| crystal | case | functional | remark | Cu 2p3/2 binding energy (referenced to the Fermi level, calibrated to one measured line) [eV] | Cu 2p3/2 core-level shift with respect to the substrate line [eV] |
|---|---|---|---|---|---|
| clean (111) surface of copper | surface Cu atom (bonded to 9 Cu, and to O of the adsorbate; 0.1 Å above the adsorbate-free surface's top heavy atom) beside intact adsorbed tBuOH, coverage 1.14 per nm² | PBEsol ΔSCF on r²SCAN+rVV10 geometries | its lab check passed, but had no case like this | 932.43 | -0.38 |